Computed values

Mn(NH2SO3)2·4H2O in P21/c was studied in r2SCAN+U+rVV10, where its E_VBM − E_VBM(opposite spin) equals 1.51 eV and its opposite-spin CBM relative to the overall CBM equals 0.19 eV.
SrIr2 in Fd-3m was studied in DFT-r2SCAN, where its 5d-projected electron count per Ir site in the occupied bands equals 8.1 and its normalized first moment of the occupied Ir 5d projected density of states about EF equals -2.43 eV.
Within DFT-r2SCAN, In1 Lu2 Ni2 in No. 65 is found to have an electric field gradient Vzz at Lu of -5.52 ×10²¹ V/m², an asymmetry parameter of the electric field gradient at Lu of 0.18, a Lu quadrupolar coupling constant CQ (absolute value) of 466 MHz, a highest pure quadrupole resonance frequency of lutetium of 99.5 MHz, an electric field gradient Vzz at Ni of 5.46 ×10²¹ V/m² and an asymmetry parameter of the electric field gradient at Ni of 0.56.
Cu1 La4 N2 in No. 63 was studied in DFT-r2SCAN, where its 5d-projected electron count per La site in the occupied bands equals 1.9, its normalized first moment of the occupied La 5d projected density of states about EF equals -1.90 eV, its 4f-projected electron count per La site in the occupied bands equals 0.2, its normalized first moment of the occupied La 4f projected density of states about EF equals -1.98 eV, its 3d-projected electron count per Cu site in the occupied bands equals 9.7 and its normalized first moment of the occupied Cu 3d projected density of states about EF equals -3.20 eV.
Within DFT-r2SCAN, Mn2Rh3Ga in Cmmm is found to have a magnetic moment of 0.00 μ_B/atom.
Within DFT-r2SCAN, CaNbIr in P4/nmm is found to have an average interband ε₂ between 800 and 2500 nm of 15.
Within DFT-r2SCAN, BaPt2S4 in P21/m is found to have an energy above the ground-state hull of 0.0 meV atom⁻¹, an E_coh of 4.65 eV/atom, a density of 6.87 g/cc and a spin-orbit-corrected formation energy per atom of -1.026 eV/atom.
C10H5BrF6O3S in No. 2 was studied in r2SCAN+rVV10 shifted to the HSE06 gap, where its optical absorption edge at 1 μm⁻¹ (direct transitions only) equals 4.03 eV, its calculated offset of the absorption onset above the band gap equals 0.09 eV, its optical absorption edge at 10 μm⁻¹ (direct transitions only) equals 4.19 eV, its absorption coefficient at 589 nm from direct transitions equals 0.00 per μm and its ideal PCE at 0.5 μm absorber thickness (direct transitions only) equals 0.0 %.
Within DFT-r2SCAN, Ag5 Au4 Zn2 in No. 10 is found to have an unscreened Drude plasma frequency ħω_p of 6.36 eV, a smallest principal Drude plasma energy ħω_p of 5.71 eV, a −ε1/ε2 at 633 nm of 1.8, an absorptance averaged over the solar spectrum in the opaque limit of 21 %, a light transmittance τv of a 10 nm layer of 38 % and a hyperbolic bandwidth of 0.00 eV.
Dy1 K2 S4 Tm1 in No. 10 was studied in DFT-HSE06 (remark: 4f levels left out), where its calculated lowest direct bandgap equals 3.23 eV.
Ba1 K1 Mn1 O4 in No. 62 was studied in r2SCAN+U, where its 3p-projected electron count per K site in the occupied bands equals 6.0, its DOS-weighted average of E − E_VBM over occupied K 3p states equals -12.95 eV, its 5p-projected electron count per Ba site in the occupied bands equals 5.9, its DOS-weighted average of E − E_VBM over occupied Ba 5p states equals -11.24 eV, its 3d-projected electron count per Mn site in the occupied bands equals 4.8 and its DOS-weighted average of E − E_VBM over occupied Mn 3d states equals -4.41 eV.
Within DFT-r2SCAN, Ni1 Sc1 Si2 Zr1 in No. 12 is found to have an interband imaginary permittivity ε″ at 3 eV of 14 and an interband imaginary permittivity ε″ at 5 eV of 9.6.
Mo1 Nb1 V6 in No. 38 was studied in DFT-r2SCAN, where its elastic stiffness C44 equals 32.3 GPa, its elastic stiffness C55 equals 37.6 GPa and its elastic stiffness C66 equals 71.3 GPa.
Ag1 Al3 Mg2 in No. 194 was studied in DFT-r2SCAN, where its density of states at the Fermi energy equals 0.36 per eV per atom.
Ho3 K3 S8 U1 in No. 166 was studied in r2SCAN+rVV10 shifted to the HSE06 gap (remark: 4f levels left out), where its optical absorption edge at 1 μm⁻¹ (direct transitions only) equals 2.82 eV, its calculated offset of the absorption onset above the band gap equals 0.03 eV, its optical absorption edge at 10 μm⁻¹ (direct transitions only) equals 4.66 eV, its absorption coefficient at 589 nm from direct transitions equals 0.00 per μm and its ideal PCE at 0.5 μm absorber thickness (direct transitions only) equals 4.4 %.
Mg5Te4S in I-4m2 was studied in r2SCAN+rVV10, where its elastic stiffness C11 equals 66.2 GPa, its elastic stiffness C12 equals 25.9 GPa, its elastic stiffness C13 equals 36.5 GPa, its elastic stiffness C33 equals 47.7 GPa, its elastic stiffness C44 equals 19.6 GPa and its elastic stiffness C66 equals 10.2 GPa.
Lu3 O24 Y13 in No. 5 was studied in r2SCAN + SOC, where its spin splitting ΔEVB equals 35 meV and its conduction-electron spin splitting equals 0.00 meV.
C3 I2 O3 Os1 in No. 12 was studied in r2SCAN+rVV10, where its electron DOS effective mass equals 5.1 mₑ, its conduction-band effective DOS at 300 K equals 2.9e+20 cm⁻³, its energy separation to the next conduction band equals 0.32 eV, its hole mass equals 6.5 mₑ, its effective hole mass for density of states calculations equals 9.7 mₑ and its effective density of states for holes at T = 300 K equals 7.6e+20 cm⁻³.
Mn4 Ta5 Ti1 in No. 123 was studied in DFT-r2SCAN, where its interband imaginary permittivity ε″ at 0.5 eV equals 40, its interband imaginary permittivity ε″ at 0.75 eV equals 33, its interband imaginary permittivity ε″ at 1 eV equals 23, its interband imaginary permittivity ε″ at 1.25 eV equals 30, its interband imaginary permittivity ε″ at 1.5 eV equals 29 and its interband imaginary permittivity ε″ at 2 eV equals 31.
Within DFT-r2SCAN, Co1 Ir1 La1 in No. 12 is found to have a D(EF) with spin-orbit interaction of 0.52 per eV per atom and a cohesive energy including spin-orbit coupling of 5.37 eV/atom.
Within DFT-r2SCAN, CuGeO3 (copper germanate) in No. 55 is found to have a formation enthalpy of -1.37 eV/atom.
CsTmO2 in R-3m was studied in r2SCAN shifted to the HSE06 gap, where its n∞ equals 1.91, its high-frequency dielectric constant ε∞ equals 3.64, its optical constant n at 589 nm equals 1.94, its double refraction at long wavelengths equals 0.046, its Δn(589 nm) equals 0.045 and its V-number equals 40.
Ga4 Sc1 Zr1 in No. 44 was studied in DFT-r2SCAN, where its density of states at the Fermi energy equals 0.37 per eV per atom.
Within r2SCAN+U, CuMg30VO32 in P4/mmm is found to have a volume per atom of 9.3 A^3/atom.
Within DFT-r2SCAN, Ac2HgO4 in C2/m is found to have an electron effective mass at 5° from [10−1] of 0.65 mₑ, a conduction-band effective mass along b of 0.96 mₑ and an electron effective mass at 20° from c* of 1.7 mₑ.
Within DFT-r2SCAN, Ba1 Ca1 O3 Pt1 in No. 12 is found to have an electron DOS effective mass of 3.4 mₑ, a conduction-band effective DOS at 300 K of 1.6e+20 cm⁻³, an energy separation to the next conduction band of 0.07 eV, a hole mass of 2.1 mₑ, an effective hole mass for density of states calculations of 4.3 mₑ and an effective density of states for holes at T = 300 K of 2.2e+20 cm⁻³.
Within r2SCAN+U shifted to the HSE06 gap, Ce1 Co3 F12 Na2 in No. 166 is found to have a calculated offset of the absorption onset above the band gap of 0.37 eV, an optical absorption edge at 10 μm⁻¹ (direct transitions only) of 5.43 eV, an absorption coefficient at 589 nm from direct transitions of 0.00 per μm and an ideal PCE at 0.5 μm absorber thickness (direct transitions only) of 3.1 %.
Within DFT-r2SCAN, Sc6FeBi2 in P-62m is found to have a D(EF) with spin-orbit interaction of 0.65 per eV per atom.
Within r2SCAN+U, F5 Mo1 Zn1 in No. 15 is found to have an electric field gradient Vzz at Zn of -6.63 ×10²¹ V/m², an asymmetry parameter of the electric field gradient at Zn of 0.11, a Zn quadrupolar coupling constant CQ (absolute value) of 19.5 MHz, a highest pure quadrupole resonance frequency of zinc of 5.85 MHz, an electric field gradient Vzz at Mo of 6.26 ×10²¹ V/m² and an asymmetry parameter of the electric field gradient at Mo of 0.33.
Ag1 Cd1 Cl5 Hg1 in No. 15 was studied in r2SCAN+rVV10, where its mean net atomic charge of Ag from Bader analysis equals 0.63 e, its mean net atomic charge of Hg from Bader analysis equals 0.91 e, its mean net atomic charge of Cd from Bader analysis equals 1.23 e and its mean net atomic charge of Cl from Bader analysis equals -0.55 e.
Within r2SCAN + SOC, CuMnV4O12 in C2 is found to have a Cu orbital magnetic moment (spin quantization axis along [4 0 −1]) of 0.033 μ_B, a Mn orbital magnetic moment (spin quantization axis along [4 0 −1]) of -0.004 μ_B, a Cu orbital moment for magnetization along the b axis of 0.032 μ_B and a Mn orbital moment for magnetization along the b axis of -0.004 μ_B.
Within DFT-r2SCAN, Y1 Zr2 in No. 63 is found to have an elastic stiffness C11 of 75.0 GPa, an elastic stiffness C12 of 63.3 GPa, an elastic stiffness C13 of 36.5 GPa, an elastic stiffness C22 of 109 GPa, an elastic stiffness C23 of 53.2 GPa and an elastic stiffness C33 of 133 GPa.